Formula & Symmetry & Case & Method & Remark & Result \\
\hline
TiAl & P4/mmm & interstitial Br, under 1 bar of Br2, if no compound forms & r2SCAN+rVV10 on rescaled r2SCAN geometries & not checked against measurements; run without spin, though r2SCAN would give the crystal moments & base-10 logarithm of the solid solubility of bromine at 100 °C in atoms per matrix atom -56.4; base-10 logarithm of the solid solubility of bromine at 400 °C in atoms per matrix atom -33.5; base-10 logarithm of the solid solubility of bromine at 800 °C in atoms per matrix atom -22.9 \\
clean (110) facet of RuAl & - & ordered monolayer of the phosphonic acid C6H7O3P (R-PO(OH)2 → RPO3H* + ½ H2, R = phenyl), Γ = 3.99 molecules nm⁻², 2/cell & optB88-vdW on rev-vdW-DF2 geometries & not checked against measurements; r2SCAN+rVV10's magnetism here may be an artefact & per-molecule reaction energy ΔE$_r$ (from the uncoated surface and gaseous reactant, ΔE$_r$ < 0 favorable) -2.58 eV \\
hydroxylated α-cristobalite SiO$_2$(101) (single silanols, 4.9 OH/nm²) & - & band of the bend of OH bonded to Ta (mixed with the torsion of OH bonded to Ta; Ta-O stretch of OH bonded to Ta; the highest in wavenumber of 3 such; one mode per cell) at the reacting site before the step Ta-O-H* + HfCl4 → Ta-O-HfCl3* + HCl (earlier: TaCl5 binds at O-H and loses Cl as HCl, then H2O replaces the grafted group's Cl with OH, releasing HCl (four times)), 1.6 nm² supercell & rev-vdW-DF2 & such values missed their lab check in r2SCAN+rVV10 & ν̃_harm 792 cm-1 \\
HfC & Fm-3m & Ta hopping between interstitial positions & r2SCAN meta-GGA & not checked against measurements & migration energy for three-dimensional diffusion 1.85 eV; solution energy at the highest saddle point, relative to bulk Ta 11.45 eV \\
monoclinic HfO$_2$(-111) hydroxylated to 2.3 terminal OH/nm² and 2.3 bridging OH/nm² & - & reaction O-TaCl4* + H2O → O-TaCl3(OH)* + HCl (co-reactant's ligand exchange; following O-H* + TaCl5 → O-TaCl4* + HCl; the grafted Ta is bonded to two O of the surface), 1.31 nm² surface cell & HSE06-D3(BJ)//r2SCAN+rVV10 & r2SCAN+rVV10 missed its lab check on barriers; a higher saddle may lie on the way; the barrier may be largely the molecule's release from another site; the products lie above the transition state; the reference surface relaxed to a lower form; the saddle covers only part of the step; the surface rearranged as it relaxed & ΔE‡ relative to the adsorbed reactants 1.25 eV; saddle-point energy relative to the reactant asymptote -0.21 eV; effective barrier with desorption included (largest climb from any state to a later one along the reaction path) 1.65 eV \\
amorphous gallium zinc oxide with an atomic Ga:Zn ratio of 2:1 & - & H on metal at interstitial H (charge -1) & r2SCAN meta-GGA & such values missed their lab check, which had only other elements; a learned potential made the glass; some sites include a lasting rearrangement of the glass; most sites probably have a lower form & mean magnitude of the ²H quadrupolar coupling constant C_Q over 32 sites 0.070 MHz; lower end of the range of ²H C_Q magnitudes at 32 sites 0.043 MHz; maximum magnitude of the ²H quadrupolar coupling constant C_Q over 32 sites 0.088 MHz; 1σ spread in the magnitude of C_Q(²H) across 32 sites 0.012 MHz; magnitude of the ²H quadrupole coupling constant C_Q (e²qQ/h), mean of 10 sites bonded to 1 Ga 0.074 MHz; magnitude of the ²H quadrupole coupling constant C_Q (e²qQ/h), mean of 5 sites bonded to 2 Ga 0.075 MHz \\
near-interface trivalent silicon (two Si back bonds, one O back bond), HfSiO$_4$ on Si(001) & - & 0.7 Å into the Si from interface 1, the upper (001) face of Si against HfSiO4, total charge +1, reaction: Si-H + H on an anion → bare Si + H2 & HISS + transition-state theory with a kT/h prefactor & one path at one site in one model; the same calculation in HSE06 missed its lab check & log10 of the reverse-reaction rate per second with zero-point vibrational energy correction, 125 °C 10.9; log10 of the reverse-reaction rate per second with zero-point vibrational energy correction, 400 °C 11.9 \\
initially adsorbate-free Mo(100) slab with N added at an areal density of 1.3 nm⁻² & - & recoil ejection of Mo from the surface, 0 K, 0.79 nm² cell, one trajectory: Mo kicked outward along the normal with 6.792 eV, 9 Mo-Mo and 1 Mo-N bonds to the surface, 0.60 Å below the topmost atom & r2SCAN molecular dynamics & - & molybdenum height increase Δh at 15.27 fs 0.55 Å; molybdenum height increase Δh at 31.71 fs 1.08 Å; molybdenum height increase Δh at 48.55 fs 1.56 Å; molybdenum height increase Δh at 68.2 fs 2.03 Å; molybdenum height increase Δh at 93.46 fs 2.52 Å; molybdenum height increase Δh at 127.15 fs 3.02 Å \\
a-TiO$_2$ & - & reaction Ti-O + HCl → Ti-Cl + H-O of one molecule with one Ti-O bond, via the lowest-energy TS located among the bonds studied & r2SCAN+rVV10 & barely checked against measurements; a learned potential made the glass; probably about 0.2 eV too low, to judge by coupled cluster on molecules; the search is unsure in glasses with a metal; the molecule may have easier ways to react; the attacked bond doesn't fully break & reaction barrier measured from the molecule's most stable state beside the bond 0.02 eV \\
Al(CH$_3$)$_3$ adsorbed on an Al/Sc-terminated Al$_3$Sc(111) slab already carrying 2.5 Me-amd per nm² & - & 2.03 nm² cell, Me-amd: N,N'-dimethylacetamidinate & r2SCAN+rVV10//rev-vdW-DF2 & the same calculation in rev-vdW-DF2 missed its lab check on clean surfaces; the layer rearranges into a higher form than its reference, and a lower one may exist & surface binding energy of the adsorbate, E$_b$ (negative if bound) -1.08 eV \\
C & Fd-3m & substitutional Se impurity (SeC), spin state with total moment 1 μB for defect charge +1 and 0 μB for defect charge 0 & HISS & this method missed its lab check & (+1/0) CTL above the VBM 4.47 eV; donor ionization energy (+1/0) 1.55 eV \\
gas-phase abstraction reaction (EtCp)Rh(CO)2 + NH$_2$ → Rh(cyclo[C(CHCH$_3$)CHCHCHCH])(CO)$_2$ + NH$_3$ & - & - & transition-state theory with Eckart tunneling on PBE0-D3(BJ)//ωB97X-D3(BJ) & not checked against measurements & common logarithm of the high-pressure limiting rate coefficient in cm³ molecule⁻¹ s⁻¹ at 100 °C -13.6; common logarithm of the high-pressure limiting rate coefficient in cm³ molecule⁻¹ s⁻¹ at 200 °C -13.5; common logarithm of the high-pressure limiting rate coefficient in cm³ molecule⁻¹ s⁻¹ at 300 °C -13.3; common logarithm of the high-pressure limiting rate coefficient in cm³ molecule⁻¹ s⁻¹ at 400 °C -13.2 \\
amorphous indium gallium oxide with an atomic In:Ga ratio of 1:1 & - & O atom (bonded to 2 In and 1 Ga; to 3 In and 1 Ga without the defect; 2.77 Å from the defect) at interstitial H (charge -1; as a hydroxyl; nearest metals Ga at 2.3 Å, Ga at 2.6 Å, In at 2.6 Å, In at 2.9 Å and Ga at 3.1 Å) & r2SCAN meta-GGA & not checked against measurements; a learned potential made the glass; metals trap two of the electrons, and in HSE06 such forms are almost never as stable as charge +1; includes a lasting rearrangement of the glass; without the cell's charged background, about 0.2 eV higher per unit of positive charge; with the core hole its sign may differ & O 1s binding energy shift without final-state effects, relative to the O average in the defect-free film -0.20 eV; initial-state O 1s core-level shift (CLS) from the same atom's binding energy in the pristine structure -0.49 eV \\
F diffusion toward the bulk at the Ru/Si-terminated (110) face of RuSi in the CsCl-type structure & - & 9.6 fluorine adatoms per square nanometer (7 per cell), all left on the surface but the most weakly bound, which moves from its best surface site to its best buried site no deeper than 2.15 Å & rev-vdW-DF2 & not checked against measurements; metastable, as a structure with another adatom moved lies lower; the saddle leads to a state with a displaced host atom & effective barrier for the overall process, ZPE not included 3.87 eV; change in the energy barrier on including zero-point energy -0.01 eV; ν$_0$(300 °C) 3.7e+12 s⁻¹ \\
4H-SiC & - & Mg at the Si position complexed with vanadium at the Si position, 4H polytype, charge 0, spin 1/2, on the hexagonal site of Si and the quasi-cubic site of Si, about C1 symmetry, nucleus: Si with 4 C at 1.85 to 1.89 Å, 1.85 Å from the atom with the most spin, the lower in isotropic coupling's size of 2 such & HSE06 hybrid DFT & the isotropic part lacks core polarization & smallest-magnitude principal value of the ²⁹Si hyperfine tensor 24.3 MHz; ²⁹Si principal hyperfine coupling constant (intermediate in magnitude) 24.5 MHz; ²⁹Si principal hyperfine coupling constant of largest magnitude 25.6 MHz \\
the reaction Ru(C2H5)Cp(CO)2* → RuCp(CO)2* + C2H5* on Ru(10-15) precovered with 4.1 C2H5 per nm² & - & 1.69 nm² cell & RPBE//rev-vdW-DF2 & it binds differently on the clean surface & transition-state destabilisation relative to the clean surface, both energies referenced to the gas (positive = less stable) 1.62 eV \\
a bilayer of ZrSSe (S-Zr-Se from the bottom) on GaSe in AbbA CbA stacking & - & sites lettered from the bottom, anions in capitals, strained to a common lattice & HSE06-D3(BJ) on r2SCAN+rVV10 geometries & not checked against measurements & potential step ΔV (upper minus lower vacuum) -65.5 mV \\
hydroxylated m-ZrO$_2$(-111) at a bridging OH coverage of 4.5 nm⁻² & - & C atom (bonded to H, 2 C and Zr; one of 2 alike) of intact adsorbed ZrCp(NMe2)3, θ = 0.75 nm⁻² & HSE06 ΔSCF on r2SCAN+rVV10 geometries & its lab check passed, but had no case like this; partly dissociated, with a bond stretched by over 18%; a bond of the surface opens & E$_B$(C 1s) (adsorbate-free surface E$_{vac}$ = 0, calibrated to one experimental line) 288.32 eV \\
V_O–H pair near the Al$_2$O$_3$/GaN(0001) heterointerface & - & a-Al$_2$O$_3$/GaN(0001) Ga-face, interface 1, 1.1 Å into the a-Al$_2$O$_3$ & r2SCAN meta-GGA & one site in one model; includes a wider rearrangement of the stack; not checked against measurements & H binding energy, E$_F$ at the bottom of the GaN conduction band, reference interstitial H 5.1 Å into amorphous Al$_2$O$_3$, positive when bound 0.91 eV \\
reaction Ti(NH3)CpCl2* → Ti(NH3)CpCl* + Cl* on N/Ti-terminated TiN(100) & - & - & harmonic transition-state theory on rev-vdW-DF2 & this method missed its lab check on barriers; a lower minimum than the products' lies just after the saddle & log10 of the reverse reaction rate per site in s⁻¹ at unit coverages and 300 °C 9.8 \\
Si(110) with a full layer of H, one on each top Si atom & - & etch step (*Si)(*SiH)2Si(OH) + OH(g) → Si-O-Si, with the radical bridging the two atoms whose bond has parted (OH• breaking the Si-Si chain bond), surface unit cell of 1.25 nm² & HSE06-D3(BJ)//r2SCAN+rVV10 & not checked against measurements & ΔE from the separated reactants to the product -1.94 eV \\
the gas-phase dissociative electron attachment e⁻ + Nb(O)HEt2 → NbHEt2⁻ (rearranged) + O & - & - & r2SCAN-D4//ωB97X-D3(BJ) & not checked against measurements & 0 K thermochemical threshold energy 7.31 eV \\
wurtzite AlN & P6$_3$mc & Be–Si complex (BeAl–SiAl), Cs-symmetric defect, net charge +1 & RPBE at r2SCAN's lattice & - & average distance between the defect Be atom and 2 neighboring N atoms 1.706 Å; average distance between the defect Si atom and 4 neighboring N atoms 1.782 Å \\
the gas-phase dissociative ionization e⁻ + Ge(iPr)Cl3 → GeCl3 + iPr⁺ + 2 e⁻ & - & - & CCSD(T)//ωB97X-D3(BJ) & not checked against measurements & 0 K thermochemical threshold energy 10.71 eV \\